We ran r2SCAN+SOC on a neutral vacancy on the C sublattice (VC) (site 4 of 6) in Zr2HfAl4C6 in R3m (52-atom cell) and found that its DOS within ~0.4 eV of EF is 0.166 states/eV per atom.
When In on the Al site (InAl) in Al2Rh6B in Fm-3m (1 in 8) is calculated with r2SCAN+SOC, the DOS within ~0.4 eV of EF is 0.713 states/eV per atom.
When Al3Ag2Cu2 in P1 is calculated with HSE06 hybrid DFT, the formation enthalpy is -0.06 eV/atom.
We ran DFT (PBEsol) on Cu2Ag in P3112 (remark: without LO-TO splitting) and found that its top zone-centre optical mode is 213 cm^-1.
We ran DFT (PBEsol) on a neutral vacancy on the Ni sublattice (VNi) in In2NiRh4Mg in P4/mmm (32-atom cell, from the pure elements) and found that its formation energy E_f is 1.46 eV.
When a (100)-cut slab of Ni2Pt4Co3 (about 8 Å thick (on the ordered crystal's own axes)) is calculated with HSE06 hybrid DFT, the electron work function is 4.34 eV.
We ran HSE06 hybrid DFT on a neutral vacancy on the O sublattice (VO) (site 4 of 4) in TiZr2GeO8 in P1 (36-atom cell, from the pure elements) and found that its formation energy E_f is 6.08 eV.
When NiAg2Al4 in I4mm is calculated with MGGAC, the DOS within ~0.4 eV of EF is 0.358 states/eV per atom.
When a neutral B interstitial in MgAu2Sn in P4/mmm (32-atom cell, from the pure elements) is calculated with r2SCAN+rVV10+SOC (remark: doubtful: it includes the strain energy of another functional's geometry), the formation energy E_f is 2.05 eV.
When Nb10Ge7(11-20) in P-31m (7.8 Å film) is calculated with r2SCAN+rVV10, the electron work function is 4.12 eV.
When Ru on the Fe site (RuFe) in FeSb4 in C2 (1 in 6) is calculated with MACE-MPA-0+D3(BJ) (machine-learned potential), the substitutional energy is -0.45 eV.
When Cd2BeSeTe2(100) in I-4m2 (10.6 Å film) is calculated with MS0, the theoretical Eg is 1.63 eV.